Computed values

At the PBEsol level, cubic LaPt3 [Pm-3m, No. 221] (on the lattice of LaSn3) shows a density of states within about 0.2 eV of the Fermi energy of 0.929 states/eV per atom, a polarization-averaged intraband plasma energy of 3.936 eV and a ρ_0λ averaged over transport directions of 16.76 10⁻¹⁶ Ω m².
At the PBEsol level, monoclinic TaSi4GeC4 [Cm, No. 8] shows a density of states within about 0.2 eV of the Fermi energy of 0.263 states/eV per atom, a Hill-averaged shear modulus G_H of 84.36 GPa, an aggregate Young's modulus Y (VRH) of 218.3 GPa, a Poisson's ratio (Hill) of 0.294, an isotropic aggregate V_P of 7.264 km/s and an aggregate shear-wave velocity V_S of 3.924 km/s.
At the r²SCAN level, HfTiTe6 [Pm] shows a density of states within about 0.2 eV of the Fermi energy of 0.273 states/eV per atom.
According to rMS-RPBEl, WC-type zirconium monosulfide [P-6m2, No. 187] (+2% biaxial strain in the (10-10) plane, other dimensions held) has a density of states within about 0.2 eV of the Fermi energy of 0.083 states/eV per atom, a total energy per atom referenced to zero strain of 14.06 meV/atom and an avg. in-plane stress (+ = tension) of 6.238 GPa.
At the WC level, orthorhombic MgIr3 [Imm2, No. 44] (-2.25% biaxial strain in the (001) plane, other dimensions held) shows a density of states within about 0.2 eV of the Fermi energy of 0.439 states/eV per atom and a Fermi-surface average of v_F of 5.859 10⁵ m/s.
According to r²SCAN, Co2In2Ge [P-3m1] has a density of states within about 0.2 eV of the Fermi energy of 0.711 states/eV per atom.
According to LAK, tetragonal Pb2CuAuO4 [P4/mmm, No. 123] (on the lattice of Ba2CuAuO4) has a density of states within about 0.2 eV of the Fermi energy of 0.506 states/eV per atom.
According to rev-vdW-DF2, cubic NbRu2Ge [Fm-3m, No. 225] (on the lattice of HfRu2Ge) has a density of states within about 0.2 eV of the Fermi energy of 1.533 states/eV per atom and a Fermi-surface average of v_F of 1.799 10⁵ m/s.
At the vdW-DF level, orthorhombic BaSbAs [Amm2, No. 38] (at 4.5 GPa) (remark: doubtful) shows a density of states within about 0.2 eV of the Fermi energy of 0.328 states/eV per atom.
According to HSE06+D3(BJ), rhombohedral Hf3S2SeTe3 [R3, No. 146] (-3% biaxial strain in the (0001) plane) has a density of states within about 0.2 eV of the Fermi energy of 0.179 states/eV per atom, a total energy per atom referenced to zero strain of 17.62 meV/atom and an avg. in-plane stress (+ = tension) of -3.867 GPa.
At the r2SCAN+SOC level, CsCl-type NiMn shows a density of states within about 0.2 eV of the Fermi energy of 0.481 states/eV per atom, a maximum atom-resolved spin moment of 3.834 μB and a largest single-atom μ_orb (magnitude) of 0.046 μB.
According to HSEsol+SOC, trigonal Hf3S3Se2Te [P3m1, No. 156] has a density of states within about 0.2 eV of the Fermi energy of 0.139 states/eV per atom.
According to LDA, tetragonal RbKPb2Sb2 [P4mm, No. 99] has a density of states within about 0.2 eV of the Fermi energy of 0.405 states/eV per atom.
At the WC level, hexagonal ZrTiSi [P-62m, No. 189] shows a density of states within about 0.2 eV of the Fermi energy of 0.675 states/eV per atom.
At the r2SCAN+SOC level, rhombohedral CaAgZn2 [R3m, No. 160] shows a density of states within about 0.2 eV of the Fermi energy of 0.444 states/eV per atom and a Fermi-surface average of v_F of 7.743 10⁵ m/s.
At the rev-vdW-DF2 level, SnSi8C [R3m] shows a density of states within about 0.2 eV of the Fermi energy of 0.097 states/eV per atom.
At the r²SCAN level, orthorhombic ruthenium monosilicide [Pnma, No. 62] (on the lattice of PtSi) shows a density of states within about 0.2 eV of the Fermi energy of 0.838 states/eV per atom.
At the HISS level, AuIn2 [Fm-3m] (+1.6% uniaxial strain along [111]) shows a density of states within about 0.2 eV of the Fermi energy of 0.290 states/eV per atom, a Fermi-surface average of v_F of 14.05 10⁵ m/s and a uniaxial tensile stress (negative in compression) of 0.734 GPa.
At the HSE06 level, Hf2CuNi [Amm2] (on the lattice of Hf2PtNi) shows a density of states within about 0.2 eV of the Fermi energy of 0.688 states/eV per atom and a Fermi-surface average of v_F of 2.896 10⁵ m/s.
According to LDA, monoclinic MoVSi2 [P2/m, No. 10] has a density of states within about 0.2 eV of the Fermi energy of 0.714 states/eV per atom and a Fermi-surface average of v_F of 5.077 10⁵ m/s.
At the PBEsol level, rhombohedral CeCuSeTe [R-3m, No. 166] shows a density of states within about 0.2 eV of the Fermi energy of 2.614 states/eV per atom, a spin polarization near E_F of 91.34 % and a maximum atom-resolved spin moment of 0.820 μB.
According to r2SCAN+SOC, TaRhPtPd [I-4m2] has a density of states within about 0.2 eV of the Fermi energy of 0.563 states/eV per atom and a Fermi-surface average of v_F of 3.976 10⁵ m/s.
At the TM level, Hf2RuZn [Fm-3m] shows a density of states within about 0.2 eV of the Fermi energy of 0.505 states/eV per atom and a Fermi-surface average of v_F of 4.187 10⁵ m/s.
At the MS1 level, SrCuSn2Si [I4mm] (on the lattice of SrPtSn2Si) shows a density of states within about 0.2 eV of the Fermi energy of 0.211 states/eV per atom.
At the PBEsol level, orthorhombic La2NiCu [Amm2, No. 38] shows a density of states within about 0.2 eV of the Fermi energy of 1.002 states/eV per atom, a Fermi-surface average of v_F of 2.962 10⁵ m/s, a Hill-averaged shear modulus G_H of 12.86 GPa, an aggregate Young's modulus Y (VRH) of 35.57 GPa, a Poisson's ratio (Hill) of 0.383 and an isotropic aggregate V_P of 3.055 km/s.
At the AM05 level, Y2NiAg [Amm2] (+6.75% shear strain between [001] and [100]) shows a density of states within about 0.2 eV of the Fermi energy of 0.664 states/eV per atom, a Fermi-surface average of v_F of 3.859 10⁵ m/s, a total energy per atom referenced to zero strain of 8.535 meV/atom and a tangential stress of 1.873 GPa.
At the r2SCAN+D3(BJ)-ATM level, tetragonal CaCd2GeSi [I4mm, No. 107] shows a density of states within about 0.2 eV of the Fermi energy of 0.378 states/eV per atom.
According to optB88-vdW, tetragonal Co2RuSi2 [I4/mmm, No. 139] has a density of states within about 0.2 eV of the Fermi energy of 1.259 states/eV per atom.
At the PBEsol level, Ba2SrNa [Pmmm] shows a density of states within about 0.2 eV of the Fermi energy of 1.137 states/eV per atom, a Fermi-surface average of v_F of 2.905 10⁵ m/s, a Hill-averaged shear modulus G_H of 5.24 GPa, an aggregate Young's modulus Y (VRH) of 13.12 GPa, a polarization-averaged intraband plasma energy of 2.576 eV and a ρ_0λ averaged over transport directions of 28.42 10⁻¹⁶ Ω m².
At the PBEsol level, cubic Sr4Zn [Pm-3m, No. 221] (remark: doubtful) shows a density of states within about 0.2 eV of the Fermi energy of 1.564 states/eV per atom.
According to AM05, tetragonal Zr2PdSb3 [P-4m2, No. 115] has a density of states within about 0.2 eV of the Fermi energy of 0.542 states/eV per atom.
According to HSE06, tetragonal ordered Sr0.5Ca1.5Li [P4mm, No. 99] has a density of states within about 0.2 eV of the Fermi energy of 0.785 states/eV per atom.